Simulation summary

According to HSE06, NbMoTe4 (P-3m1) (biaxial ε∥ = -1%, (0001) plane) has a near-Fermi-level density of states (DOS, window half-width ≈ 0.4 eV) of 0.346 states/eV per atom.

At the PBEsol level, Nb8Co4SnSb3 (Cm) (biaxial ε∥ = -3.6%, (100) plane) shows a near-Fermi-level density of states (DOS, window half-width ≈ 0.4 eV) of 0.902 states/eV per atom, an E(ε) − E(0) of 27.15 meV/atom and an avg. in-plane stress (+ = tension) of -7.902 GPa.

At the PBEsol level, Ni6Pd2Sn3Sb (Pmm2) (+0.5% uniaxial strain along [001]) shows a near-Fermi-level density of states (DOS, window half-width ≈ 0.4 eV) of 0.652 states/eV per atom, an E(ε) − E(0) of 0.178 meV/atom and a uniaxial stress (+ tensile, − compressive) of 0.733 GPa.

At the rMS-RPBEl level, divanadium pentasulfide (P2_1/m) shows a near-Fermi-level density of states (DOS, window half-width ≈ 0.4 eV) of 0.178 states/eV per atom.